Computed values

crystal & symmetry & functional & density ρ [g/cc] & energy above the convex hull of competing phases [meV per atom] & E$_{coh}$ per atom [eV/atom] & density of states at the Fermi energy [per eV per atom] \\
\hline
MnNi$_4$Al$_3$ & R-3m & r²SCAN & 6.49 & 10 & 4.66 & 0.55 \\
Mg2Au5Al & Pbam & r²SCAN & 12.95 & 6 & 3.48 & 0.25 \\